1. Cu3Pt (space group Pm-3m, No. 221), Fe at the Pt position, substitution level 1/8: HSE12s D(E) averaged from about 0.4 eV below to about 0.4 eV above EF 0.216 states/eV per atom, spin polarization P close to the Fermi level -15.66 %, total spin magnetic moment of the cell 3.703 μB, maximum local spin moment 3.556 μB
2. Zn3HgSeTe3 (space group Amm2, No. 38), Al at the Zn position (next to 1 Se and 3 Te), substitution level 1/12: HSE (remark: doubtful: it includes the strain energy of another functional's geometry) substitutional energy 1.03 eV